compound & symmetry & method & remark & total magnetic moment per atom [μB/atom] \\
\hline
GdCuS2 & P21/c & DFT-r2SCAN & the magnetic order is undecided & 0.00 \\
C2A & Ima2 & DFT-HSE06 & - & 0.00 \\
BiMnO(AsO$_4$) & P-1 & r2SCAN+U & - & 0.00 \\
Cu$_8$GeS$_6$ & Pna2$_1$ & r2SCANh & - & 0.00 \\
LiHgBr$_3$ & Pnma & r2SCAN+rVV10 & - & 0.00 \\
LuBeGe & P-6m2 & r2SCAN+rVV10 & - & 0.00 \\
RbSeO$_2$F & Pnma & DFT-r2SCAN & - & 0.00 \\
BaZn(CO$_3$)$_2$ & R-3 & r2SCANh & - & 0.00 \\
Ba$_3$AlP$_3$ & Cmce & DFT-r2SCAN & - & 0.00 \\
RbBaMnO$_4$ & Pnma & r2SCAN+U & the magnetic order is undecided & 0.29 \\
RbGdS$_4$ & P4/nbm & r2SCAN+rVV10 & - & 0.00 \\
CuMnO$_3$F & C2/m & r2SCAN+U+rVV10 & - & 0.50 \\
olivine-type Mg$_2$GeS$_4$ & - & r2SCAN+rVV10 & - & 0.00 \\
BaPb$_3$O$_4$ & P-62c & DFT-HSE06 & - & 0.00 \\
TiV$_2$GaC$_2$ & P6$_3$/mmc & DFT-r2SCAN & - & 0.00 \\
La$_7$PBr$_{12}$ & R-3 & r2SCAN+rVV10 & - & 0.00 \\
olivine lithium manganese(II) phosphate & - & r2SCAN+U & - & 0.00 \\
InGeTe$_3$ & R-3 & rev-vdW-DF2 & - & 0.00 \\
CaRhP & Pnma & r2SCAN+rVV10 & - & 0.00 \\
Li$_3$MnO$_3$ & P4$_2$/mnm & DFT-r2SCAN & - & 0.00 \\
Sc$_3$Sb$_2$S & P-3m1 & r2SCAN+rVV10 & - & 0.00 \\
HfTi3O8 & P-1 & DFT-r2SCAN & - & 0.00 \\
YGaN$_2$ & Pna2$_1$ & DFT-HSE06 & - & 0.00 \\
BeRh$_2$O$_4$ & Pnma & r2SCAN+U & - & 0.00 \\
Ni3Mo2O8(TeO3) & C2/m & DFT-r2SCAN & - & 0.00 \\
L11 NiCu & R-3m & DFT-PBEsol & - & 0.00 \\
Zn$_5$OS$_4$ & I-4m2 & DFT-r2SCAN & - & 0.00 \\
CsAs$_3$O$_8$ & C2/c & DFT-HSE06 & - & 0.00 \\
Cu$_7$Te$_4$ & P-3m1 & r2SCAN+rVV10 & - & 0.00 \\
Rh$_2$TaGa & Fm-3m & DFT-r2SCAN & the magnetic order is undecided & 0.15 \\
ZnMn$_2$Se$_4$ & Fd-3m & DFT-r2SCAN & - & 1.14 \\
TlGaSe2 & I4/mcm & r2SCAN+rVV10 & - & 0.00 \\